Calculated properties

DFT-r2SCAN gives an O atom (bonded to 1 In, 1 Ga and 2 Zn; 3.37 Å from the defect) at an O vacancy (charge 0; the missing O was bonded to 1 In, 1 Ga and 1 Zn; nearest metals In at 1.4 Å, Ga at 1.6 Å, Zn at 2.3 Å, Zn at 2.8 Å and Zn at 3.0 Å) in InGaZnO₄ (amorphous) (remark: such values missed their lab check; a learned potential made the glass) a ¹⁷O quadrupolar coupling constant C_Q of -1.44 MHz and an asymmetry parameter η of the electric field gradient tensor of 0.41.
LAK on r²SCAN geometries gives an O atom (bonded to 2 In and 1 Ga; 3.92 Å from the defect) at interstitial H (charge -1; as H on metal; nearest metals In at 1.9 Å, In at 2.0 Å, Zn at 2.5 Å, Ga at 2.7 Å and Zn at 3.1 Å) in amorphous oxide with a metal composition of In:Ga:Zn = 2:2:1 (remark: such values missed their lab check; a learned potential made the glass; usually not the lowest form at this charge; includes a lasting rearrangement of the glass) a ¹⁷O quadrupolar coupling constant C_Q of 3.91 MHz.